Computed values

formula  space group  system  theory  mean O 1s core-level shift due to screening [eV]
ZrO(SO4)  Cmcm  element: O  DFT-r2SCAN  2.71